Compound	Case	Method	Result
abstraction RhCl(PF₃)₂(g) + SiH₃(g) → Rh(PF₃)₂(g) + SiH₃Cl(g)	-	ωB97X-D3(BJ)	transition-state entropy at 298 K and 1 bar (relative to the separated reactants, doublet path) -148.0 J/(mol K); zero-point contribution to the transition-state enthalpy (relative to the separated reactants, doublet path) 8.0 kJ/mol
abstraction MoO₂I₂(g) + SiCl₃(g) → MoO₂I(g) + SiCl₃I(g)	-	ωB97X-D3(BJ)	transition-state entropy at 298 K and 1 bar (relative to the separated reactants, doublet path) -163.9 J/(mol K); zero-point contribution to the transition-state enthalpy (relative to the separated reactants, doublet path) 0.3 kJ/mol
gas-phase protolysis Pt(CH3)3Cp + HCl → Pt(CH3)2CpCl + CH4	-	ωB97X-D3(BJ)	ΔS_TS (298 K, 1 bar, singlet, step 1 of 2, vs. separated reactants) -162.2 J/(mol K); vibrational zero-point term in H(TS) − H(separated reactants) for elementary step 1 of 2 along the singlet route 4.7 kJ mol⁻¹
gas-phase reaction HfCpCl3 + cyclo[OSiH2OSiH2OSiH2OSiH2] → Hf(OSiH2OSiH2OSiH2OSiH2Cl)CpCl2	second reactant: a molecular model of a siloxane ring of four Si; surface modeled: silica	ωB97X-D3(BJ)	transition-state entropy at 298 K and 1 bar (relative to the separated reactants, singlet path) -229.1 J/(mol K); zero-point contribution to the transition-state enthalpy (relative to the separated reactants, singlet path) 5.8 kJ/mol